DFT results

Formula	Space group	Method	Result
Y2Zn5Si	Cmcm	r2SCAN meta-GGA	imaginary part of the interband dielectric function at 0.5 eV 53; imaginary part of the interband dielectric function at 0.75 eV 42; imaginary part of the interband dielectric function at 1 eV 31; imaginary part of the interband dielectric function at 1.25 eV 32; imaginary part of the interband dielectric function at 1.5 eV 24; imaginary part of the interband dielectric function at 2 eV 22
Co₇Fe	Fmmm, No. 69	r2SCAN meta-GGA	absorption cross section per particle volume (C_abs/V) for a small sphere immersed in water, 400 to 700 nm 15 μm²/μm³; absorption cross section per particle volume (C_abs/V) for a small sphere immersed in water, 700 to 1350 nm 4.3 μm²/μm³